a-InGaZnO4 (cooling rate 270 K/ps), Ga atom (bonded to 4 O; 2.75 Å from the defect) at interstitial H (charge -1; as H on metal; nearest metals Zn at 1.7 Å, In at 1.9 Å, Zn at 2.6 Å, Ga at 2.8 Å and Ga at 3.0 Å); LAK on r2SCAN geometries (remark: such values missed their lab check; a learned potential made the glass; usually not the lowest form at this charge); gallium-71 quadrupolar coupling C_Q: 13.6 MHz